Y₅In₃O₁₂ (P1) / DFT (PBEsol) / formation energy -2.8 eV atom⁻¹
Ge₂SbScSe₅ (P3m1), two-dimensional (2D) nanosheet, 1L / r²SCAN+rVV10 (remark: doubtful: it includes the strain energy of another functional's geometry) / formation energy -0.6 eV atom⁻¹
CaF2-type CoSi₂ / PW91 (remark: doubtful: it includes the strain energy of another functional's geometry) / formation energy -0.5 eV atom⁻¹ [experiment: formation enthalpy = -24.6 kcal/mol (298 K)]
GeSi2N4 (Fd-3m) / PET-OMAD-S (machine-learned potential) / formation energy -0.9 eV atom⁻¹